First-principles data

Calculations on Ni6Pd2N [Fm-3m] with r2SCAN meta-GGA yield a states at the Fermi level of 1.21 per eV per atom.